First-principles data

crystal, symmetry, system, functional, result
hexagonal Pt₃Ni, P6̄m2, "neutral nickel vacancy defect (v_{Ni}), 36-atom supercell", PBEsol+DMFT, maximum long-time d-shell magnetic moment in the paramagnetic phase 0.613 μB; maximum instantaneous local moment of a d shell 1.079 μB
hexagonal Ta₃VN₄, P6̄m2, "neutral vanadium vacancy defect (Va_{V}), 32-atom supercell", PBEsol+DMFT, maximum long-time d-shell magnetic moment in the paramagnetic phase 0.482 μB; maximum instantaneous local moment of a d shell 1.729 μB
rhombohedral CrTa₂NbC₄, R3m, "zirconium dopant on a niobium site (Zr_{Nb}), 1/4 substitution", PBEsol+DMFT, maximum long-time d-shell magnetic moment in the paramagnetic phase 1.589 μB; maximum instantaneous local moment of a d shell 2.380 μB
tetragonal Ti₅Se₄, I4/m, -, PBEsol+DMFT, maximum long-time d-shell magnetic moment in the paramagnetic phase 0.238 μB; maximum instantaneous local moment of a d shell 1.651 μB; quasiparticle mass enhancement factor m*/mb 1.280
monoclinic Cr₂Cu₂SbS₆, C2/m, -, PBEsol+DMFT, maximum long-time d-shell magnetic moment in the paramagnetic phase 2.946 μB; maximum instantaneous local moment of a d shell 3.196 μB
monoclinic FeAuSb₄, P2₁/c, -, PBEsol+DMFT, maximum long-time d-shell magnetic moment in the paramagnetic phase 0.348 μB; maximum instantaneous local moment of a d shell 1.707 μB
trigonal InSnVBr₆, P312, "cadmium dopant on an indium site (Cd_{In}), 1/6 substitution", PBEsol+DMFT, maximum long-time d-shell magnetic moment in the paramagnetic phase 2.669 μB; maximum instantaneous local moment of a d shell 2.868 μB
Ti3Ru, Cmcm, "(010) surface, 4.4 Å film", PBEsol+DMFT, maximum long-time d-shell magnetic moment in the paramagnetic phase 0.215 μB; maximum instantaneous local moment of a d shell 1.699 μB; quasiparticle mass enhancement factor m*/mb 1.191